Simulation summary

At the DFT (r2SCAN) level, ordered GeS0.25Se0.25Te0.5 [R3m, rhombohedral] (10% unlike-species pairs, R3m ordering) shows an energy relative to the R3m order with 20% unlike pairs of 1.104 meV/atom.

According to DFT (PBEsol), ordered Sc0.2In0.4Al0.4N [R3m, rhombohedral] (10% unlike-species pairs, R3m ordering) has an energy relative to the R3m order with 20% unlike pairs of -3.899 meV/atom.

According to DFT (r2SCAN), GaAl2B2Sb5 [R3m, rhombohedral] (10% unlike-species pairs, R3m ordering) has an energy relative to the R3m order with 20% unlike pairs of 1.999 meV/atom.

According to CHGNet 0.3.0 (machine-learned potential), MgBe2Zn2S5 [R3m, rhombohedral] (40% unlike-species pairs, R3m ordering) has an energy relative to the R3m order with 20% unlike pairs of -5.192 meV/atom.

At the DFT (r2SCAN) level, ordered Mg0.5Hg0.25Zn0.25S [R3m, rhombohedral] (10% unlike-species pairs, R3m ordering) shows an energy relative to the R3m order with 20% unlike pairs of -0.181 meV/atom.

According to DFT (PBEsol), ordered Cd0.4Hg0.2Zn0.4Te [R3m, rhombohedral] (30% unlike-species pairs, R3m ordering) has an energy relative to the R3m order with 20% unlike pairs of -0.397 meV/atom.